Calculated properties

With r²SCAN+rVV10, we obtain for the reaction Al-N + H2 → Al-H + H-N of one molecule with one Al-N bond in amorphous Al3O3N network (at one 1.85 Å bond picked as typical, with the attacked Al bonded to 2 O and 2 N, and the leaving N to 4 Al at angles of 85°, 107° and 125° to the bond, in the product) (remark: a learned potential made the glass; other bonds change too; the attacked bond doesn't fully break) a Bader charge of the attacked Al of 2.44 e, a Bader charge of the leaving N of -2.07 e, a Bader charge of the molecule's attacking H of -0.80 e and a Bader charge of the transferred H of 0.41 e.